Calculations on TiNbSb (Pnma, #62) with vdW-DF3-opt1 yield a calculated E_g of 0.00 eV.
With HSE06, we obtain for SrO2 (Pnma, #62) (under biaxial strain of +0.8% in the (001) plane) a calculated E_g of 4.38 eV.
Calculations on Mn2Pt5Co (P3m1, #156) with MS0 yield a net magnetic moment μ of 1.33 μB/atom.
With EAM (force field), we obtain for Ti2CoCu (I4/mmm, #139) a B_0 of 120 GPa.